DFT results

DFT (r2SCAN) gives LiRh2Ga (Fm-3m) a ρ of 9.182 g/cc, an average nearest-neighbor distance of 2.550 angstrom, a length of lattice vector a of 5.890 angstrom and an average Ga-site bond length (8 nearest neighbors) of 2.550 angstrom.